Computed values

r2SCAN run on GeSiZr3 in C2/m, No. 12, antimony replacing silicon, 1 in 6 finished: substitution energy E_sub = 0.59 eV
HSE06 run on Pb2SeTe in Pmmn, Sb substituting for Te, 1 in 8 (remark: doubtful: it includes the strain energy of another functional's geometry) finished: substitution energy E_sub = 1.39 eV
r2SCAN+rVV10 run on omega-Ti, substitutional chromium (11-fold site), 1 in 36 finished: substitution energy E_sub = 1.15 eV
r2SCAN+rVV10 run on BCo4La in P6/mmm, No. 191, strontium replacing lanthanum (20-fold site), 1 in 6 (remark: doubtful: it includes the strain energy of another functional's geometry) finished: substitution energy E_sub = 0.85 eV
r2SCAN run on Fe6GaSi in P4/mmm, No. 123, lithium replacing gallium, 1 in 4 (remark: doubtful: it includes the strain energy of another functional's geometry) finished: substitution energy E_sub = 1.35 eV
r2SCAN run on Ga3Ge2O14Sr3Ta in P321, No. 150, silicon replacing gallium, 1 in 6 finished: substitution energy E_sub = -0.46 eV
HSE06 run on stannite-type Cu2GeS4Zn, tin replacing zinc, 1 in 4 (remark: doubtful: it includes the strain energy of another functional's geometry) finished: substitution energy E_sub = 2.39 eV
MACE-MPA-0 (machine-learned potential) run on AlSi2O6 in C222, Ge substituting for Al, 1 in 4 finished: substitution energy E_sub = 1.53 eV